Within RPBE, substitutional Co on Ru sites at the RuAl(110)/TaN(0001) interface (WC-type TaN, Ta-terminated) (1 solute per 1.51 nm², 6:10 surface unit cell match, twist angle 24.7°, TaN strain 1.6% and -0.5%) (remark: not checked against measurements; an idealized interface, with no sites tried inside the TaN) is found to have a segregation energy from a substitutional site in bulk RuAl (negative if bound) (most stable site) of -0.03 eV.

Mo(N(CH3)2)4 on Mo(110) with 14.3 Al atoms per nm² preadsorbed (supercell area of 1.75 nm²) was studied in rev-vdW-DF2 (remark: this method missed its lab check on clean surfaces; an adsorbed state may be short-lived; it binds differently on the clean surface), where its change in adsorption energy from the clean surface (positive if weaker) equals 2.99 eV.

RuCp2 adsorbed on bare IrO2(110) (coverage 0.83 per nm², intact) was studied in r2SCAN+rVV10 (remark: partly dissociated, with a bond stretched by over 18%; distant slab atoms move, so it may depend on the cell's size; the thin slab distorts), where its net Bader charge on the adsorbate equals 1.24 e and its work function change on adsorption equals -1.64 eV.

The reaction NH2(g) + H* → NH3(g) (abstraction by a radical) at a surface N atom on H-terminated InN(000-1) (H-covered to 0.75 monolayer, 1.30 nm² periodic surface cell) was studied in HSE06-D3(BJ)//r2SCAN+rVV10 (remark: not checked against measurements), where its adsorption energy before reaction (negative if bound) equals -0.59 eV, its reaction energy (from the separated reactants to the separated products) equals -0.07 eV, its reaction energy (from the separated reactants to the adsorbed products, before desorption) equals -0.53 eV and its desorption energy of the gaseous product equals 0.46 eV.